Simulation summary

* monoclinic P21/c Hf₀.₅Zr₀.₅O₂ doped with 9.38% Ce on the cation sites, relaxed lattice parameters and positions (zero stress), one Zr₁₅Hf₁₄Ce₃O₆₄ SQS, no configurational averaging: r2SCAN+rVV10 (remark: not checked against measurements) Hill bulk modulus, BH 158 GPa, shear modulus (Voigt–Reuss–Hill average) 85 GPa
* polar orthorhombic (Pca21) HfO2 with N on 3.12% of the anion sites and compensating vacancies on 1.56% of the O sites, stress-free, Hf32O61N2 cell: HSE06 (remark: not checked against measurements) Hill bulk modulus, BH 224 GPa, shear modulus (Voigt–Reuss–Hill average) 115 GPa
* In/Ta co-substituted Pca2₁ Hf₀.₅Zr₀.₅O₂ (In on 6.25% of cation sites, Ta on 6.25% of cation sites), relaxed lattice parameters and positions (zero stress), one Hf₁₄Zr₁₄In₂Ta₂O₆₄ SQS, no configurational averaging: HSE06 (remark: not checked against measurements) Hill bulk modulus, BH 203 GPa, shear modulus (Voigt–Reuss–Hill average) 109 GPa
* Tm-doped monoclinic ZrO₂ (P21/c) with Tm on 18.8% of cation sites and charge-compensating vacancies on 4.69% of O sites, relaxed lattice parameters and positions (zero stress), one Zr₂₆Tm₆O₆₁ SQS, no configurational averaging: r2SCAN+rVV10 (remark: not checked against measurements; the monoclinic phase is strongly distorted) Hill bulk modulus, BH 150 GPa, shear modulus (Voigt–Reuss–Hill average) 74 GPa
* ZrO₂ (Pca2₁) doped with Sn at 3.12% of the cation sublattice, relaxed lattice parameters and positions (zero stress), one Zr₃₁SnO₆₄ SQS, no configurational averaging: GGA-PBEsol (remark: not checked against measurements) Hill bulk modulus, BH 201 GPa, shear modulus (Voigt–Reuss–Hill average) 102 GPa
* tetragonal (P42/nmc) HfO2 with Y on 6.25% of the cation sites and Ta on 6.25% of the cation sites, stress-free, one quasi-random Hf28Y2Ta2O64 cell: r2SCAN+rVV10 (remark: not checked against measurements; the tetragonal cell is distorted, and is tetragonal only on average) Hill bulk modulus, BH 198 GPa, shear modulus (Voigt–Reuss–Hill average) 62 GPa
* polar orthorhombic (Pca21) HfO2 with Y on 12.5% of the cation sites and compensating vacancies on 3.12% of the O sites, stress-free, one quasi-random Hf28Y4O62 cell: HSE06 (remark: not checked against measurements) Hill bulk modulus, BH 203 GPa, shear modulus (Voigt–Reuss–Hill average) 93 GPa
* polar orthorhombic HfO₂ (space group 29) with cation-site Pb at 3.12% and compensating O vacancies on 1.56% of the O sublattice, relaxed lattice parameters and positions (zero stress), one Hf₃₁PbO₆₃ SQS, no configurational averaging: r2SCAN+rVV10 (remark: not checked against measurements) Hill bulk modulus, BH 213 GPa, shear modulus (Voigt–Reuss–Hill average) 114 GPa
* polar orthorhombic (Pca21) HfO2 with Lu on 18.8% of the cation sites and compensating vacancies on 4.69% of the O sites, stress-free, one quasi-random Hf26Lu6O61 cell: r2SCAN+rVV10 (remark: not checked against measurements; the polar phase is strongly distorted; a more distorted form of the stress-free polar phase is lower) Hill bulk modulus, BH 207 GPa, shear modulus (Voigt–Reuss–Hill average) 86 GPa
* polar orthorhombic (Pca21) ZrO2 with Ti on 18.8% of the cation sites, stress-free, one quasi-random Zr26Ti6O64 cell: HSE06 (remark: not checked against measurements; uncertain, as one strain is very soft) Hill bulk modulus, BH 118 GPa, shear modulus (Voigt–Reuss–Hill average) 69 GPa
* Hf₀.₂₅Zr₀.₇₅O₂ (Pca2₁) doped with Ce at 3.12% of the cation sublattice, relaxed lattice parameters and positions (zero stress), one Zr₂₄Hf₇CeO₆₄ SQS, no configurational averaging: HSE06 (remark: not checked against measurements) Hill bulk modulus, BH 210 GPa, shear modulus (Voigt–Reuss–Hill average) 109 GPa
* tetragonal (P42/nmc) ZrO2 with Ta on 3.12% of the cation sites and N on 1.56% of the anion sites, stress-free, one quasi-random Zr31TaO63N cell: r2SCAN+rVV10 (remark: not checked against measurements) Hill bulk modulus, BH 188 GPa, shear modulus (Voigt–Reuss–Hill average) 71 GPa
* polar orthorhombic HfO₂ (space group 29) with cation-site Cd at 3.12% and compensating O vacancies on 1.56% of the O sublattice, relaxed lattice parameters and positions (zero stress), one Hf₃₁CdO₆₃ SQS, no configurational averaging: HSE06 (remark: not checked against measurements) Hill bulk modulus, BH 215 GPa, shear modulus (Voigt–Reuss–Hill average) 111 GPa
* polar orthorhombic (Pca21) HfO2 with Ba on 6.25% of the cation sites and Mo on 6.25% of the cation sites, stress-free, one quasi-random Hf28Ba2Mo2O64 cell: GGA-PBEsol (remark: not checked against measurements; uncertain, as one strain is very soft) Hill bulk modulus, BH 168 GPa, shear modulus (Voigt–Reuss–Hill average) 86 GPa
* monoclinic P21/c polymorph of ZrO₂ doped with aluminum (6.25% of metal sites, each cation plane normal to the polar phase's b axis filled before the adjacent one is started) and compensated by oxygen vacancies (1.56% of oxygen sites), no applied stress or strain, modeled with a Zr₃₀Al₂O₆₃ cell: r2SCAN+rVV10 (remark: not checked against measurements) Hill bulk modulus, BH 176 GPa, shear modulus (Voigt–Reuss–Hill average) 79 GPa
* polar orthorhombic (Pca21) Hf0.5Zr0.5O2 with Mg on 3.12% of the cation sites and W on 3.12% of the cation sites, stress-free, one quasi-random Hf15Zr15MgWO64 cell: LDA (remark: not checked against measurements) Hill bulk modulus, BH 222 GPa, shear modulus (Voigt–Reuss–Hill average) 111 GPa
* polar orthorhombic Hf₀.₂₅Zr₀.₇₅O₂ (space group 29) with cation-site Ca at 3.12% and compensating O vacancies on 1.56% of the O sublattice, relaxed lattice parameters and positions (zero stress), one Zr₂₄Hf₇CaO₆₃ SQS, no configurational averaging: r²SCAN (remark: not checked against measurements) Hill bulk modulus, BH 204 GPa, shear modulus (Voigt–Reuss–Hill average) 102 GPa
* Sr-doped monoclinic Hf₀.₂₅Zr₀.₇₅O₂ (P21/c) with Sr on 3.12% of cation sites and charge-compensating vacancies on 1.56% of O sites, relaxed lattice parameters and positions (zero stress), one Zr₂₄Hf₇SrO₆₃ SQS, no configurational averaging: r2SCAN+rVV10 (remark: not checked against measurements) Hill bulk modulus, BH 168 GPa, shear modulus (Voigt–Reuss–Hill average) 90 GPa
* Hf₀.₅Zr₀.₅O₂:Sc,Ta (3.12 and 3.12 cat%, respectively) in the monoclinic P21/c phase, relaxed lattice parameters and positions (zero stress), one Hf₁₅Zr₁₅ScTaO₆₄ SQS, no configurational averaging: r2SCAN+rVV10 (remark: not checked against measurements) Hill bulk modulus, BH 180 GPa, shear modulus (Voigt–Reuss–Hill average) 98 GPa
* t-Hf₀.₅Zr₀.₅O₂:Al (P42/nmc) with 12.5% Al on the cation sublattice and 3.12% charge-compensating V_O on the O sublattice, relaxed lattice parameters and positions (zero stress), one Hf₁₄Zr₁₄Al₄O₆₂ SQS, no configurational averaging: r2SCAN+rVV10 (remark: not checked against measurements; the tetragonal cell is distorted, and is tetragonal only on average) Hill bulk modulus, BH 212 GPa, shear modulus (Voigt–Reuss–Hill average) 89 GPa
* Fe-doped monoclinic ZrO₂ (P21/c) with Fe on 6.25% of cation sites and charge-compensating vacancies on 1.56% of O sites, relaxed lattice parameters and positions (zero stress), one Zr₃₀Fe₂O₆₃ SQS, no configurational averaging: r2SCAN+rVV10 (remark: not checked against measurements) Hill bulk modulus, BH 175 GPa, shear modulus (Voigt–Reuss–Hill average) 87 GPa
* ZrO₂, tetragonal, S.G. P42/nmc, cation sites 12.5% Y and 12.5% Nb, relaxed lattice parameters and positions (zero stress), one Zr₂₄Y₄Nb₄O₆₄ SQS, no configurational averaging: r2SCAN+rVV10 (remark: not checked against measurements) Hill bulk modulus, BH 192 GPa, shear modulus (Voigt–Reuss–Hill average) 63 GPa
* polar orthorhombic (Pca21) HfO2 with N on 3.12% of the anion sites and F on 3.12% of the anion sites, no applied stress or strain, modeled with a Hf₃₂O₆₀N₂F₂ cell: HSE06 (remark: not checked against measurements) Hill bulk modulus, BH 222 GPa, shear modulus (Voigt–Reuss–Hill average) 117 GPa
* polar orthorhombic (Pca21) ZrO2 with Pb on 6.25% of the cation sites and compensating vacancies on 3.12% of the O sites, stress-free, one quasi-random Zr30Pb2O62 cell: HSE06 (remark: not checked against measurements) Hill bulk modulus, BH 178 GPa, shear modulus (Voigt–Reuss–Hill average) 94 GPa